1. La2BiTe (R-3m): r²SCAN+rVV10 Bader partial charge averaged over La sites 1.53 e, Bader partial charge averaged over Bi sites -1.63 e, Bader partial charge averaged over Te sites -1.43 e
2. Ca2FeNb2O8 (C2/c): r²SCAN+U Bader partial charge averaged over Ca sites 1.58 e, Bader partial charge averaged over Fe sites 1.53 e, Bader partial charge averaged over Nb sites 2.81 e, Bader partial charge averaged over O sites -1.29 e
3. Er₂Co₂Al (#71): DFT-r2SCAN Bader partial charge averaged over Er sites 1.37 e, Bader partial charge averaged over Co sites -1.57 e, Bader partial charge averaged over Al sites 0.40 e
4. Na₃Mn₂NpSe₆ (#12): DFT-r2SCAN Bader partial charge averaged over Na sites 0.85 e, Bader partial charge averaged over Mn sites 1.22 e, Bader partial charge averaged over Np sites 1.90 e, Bader partial charge averaged over Se sites -1.15 e
5. Cu₂NpBr₆ (#14): r²SCAN+U+rVV10 Bader partial charge averaged over Cu sites 0.49 e, Bader partial charge averaged over Np sites 2.09 e, Bader partial charge averaged over Br sites -0.51 e
6. NiPd₆In₅ (#71): DFT-r2SCAN Bader partial charge averaged over Ni sites 0.19 e, Bader partial charge averaged over Pd sites -0.57 e, Bader partial charge averaged over In sites 0.65 e
7. Fr₂Tl₃Cl₅ (#12): r²SCAN+rVV10 Bader partial charge averaged over Fr sites 0.87 e, Bader partial charge averaged over Tl sites 0.71 e, Bader partial charge averaged over Cl sites -0.77 e
8. Sc₃Mg₂Pd₂ (#12): DFT-r2SCAN Bader partial charge averaged over Sc sites 1.20 e, Bader partial charge averaged over Mg sites 0.97 e, Bader partial charge averaged over Pd sites -2.77 e
9. TiNbO4 (C2/m): r²SCAN+U Bader partial charge averaged over Ti sites 2.12 e, Bader partial charge averaged over Nb sites 2.83 e, Bader partial charge averaged over O sites -1.24 e
10. VRh₂Zn (#47): DFT-r2SCAN Bader partial charge averaged over V sites 1.21 e, Bader partial charge averaged over Rh sites -0.80 e, Bader partial charge averaged over Zn sites 0.39 e
11. ScHf₄Al (#12): DFT-r2SCAN Bader partial charge averaged over Sc sites 1.20 e, Bader partial charge averaged over Hf sites -0.07 e, Bader partial charge averaged over Al sites -0.93 e
12. LiAg₃Np₂S₆ (#12): DFT-r2SCAN Bader partial charge averaged over Li sites 0.91 e, Bader partial charge averaged over Ag sites 0.49 e, Bader partial charge averaged over Np sites 2.01 e, Bader partial charge averaged over S sites -1.07 e